Computed values

* Mg5Ga2 (space group Ibam), (021) surface plane, terminated by Mg over Mg and MgGa2: DFT (r2SCAN) outer atoms move out from slab middle (Mg) -0.16 Å